First-principles data

scalar-relativistic ωB97M-V run on single gas-phase pair of neutral Fe and Rb atoms, lowest state found, head-on (180° c.m. scattering), c.m. energies (remark: not checked against measurements) finished: classical turning point at 1000 eV = 0.578 angstrom, classical turning point at 3000 eV = 0.3999 angstrom
scalar-relativistic MP2 run on single gas-phase pair of neutral Be and O atoms, lowest state found, head-on (180° c.m. scattering), c.m. energies (remark: not checked against measurements) finished: classical turning point at 1000 eV = 0.1801 angstrom